DFT results

Calculations on Be3HgTe4 (P-43m, no. 215) with DFT-PBEsol yield a lowest optical phonon at the zone centre (negative if imaginary) of 50.52 cm⁻¹. With hybrid DFT (HSE06), we obtain for Cd3Zn3S2Te4 (Cm, no. 8) (under biaxial strain of +0.5% in the (001) plane) a calculated band gap of 1.1 eV. With DFT (r2SCAN), we obtain for AcAgOSe (P4/nmm, no. 129) (under biaxial strain of +1.5% in the (110) plane) a static permittivity of 21. With DFT (r2SCAN), we obtain for YAgZn2 (Fm-3m, no. 225) an energy of formation of -0.3 eV per atom. Calculations on CuAg2C3N3Se2S (Cm) with DFT (r2SCAN) yield a static permittivity of 7. With hybrid DFT (HSE06), we obtain for SrAlF6 (Fm-3m, no. 225) (under biaxial strain of +3.6% in the (001) plane, other dimensions fixed) a lowest optical phonon at the zone centre (negative if imaginary) of 51.49 cm⁻¹. With hybrid DFT (HSE06), we obtain for FeCoNi2 (P4/mmm) (+1% biaxial strain in the (001) plane) a lowest optical phonon at the zone centre (negative if imaginary) of 196.8 cm⁻¹. With optB88-vdW, we obtain for Li2LaAlO4 (I-42m, no. 121) (under biaxial strain of +2.4% in the (110) plane, other dimensions fixed) an energy relative to the unstrained cell of 9.496 meV/atom and a mean in-plane stress, positive in tension of 5.165 GPa.